Calculated properties

VASP (HSE06 single points, Freysoldt) predicts that threefold vacancy beside Mg in HfO2 at Δμ(O) = −4.5 eV (remark: Fermi level 2 eV below the conduction edge) has a ΔEf of 2.05 eV.

hybrid DFT (HSE06) gives a fourfold-coordinated vacancy in ZrO2 at Δμ(O) = −1.7 eV (remark: Fermi level 2 eV below the conduction edge) a ΔEf of 4.27 eV.

Our DFT code (r2SCAN, Freysoldt) gives fourfold O beside Ti and Mg in Y2O3 at Δμ(O) = −4 eV (remark: Fermi level 2 eV below the conduction edge) a ΔEf of 1.17 eV.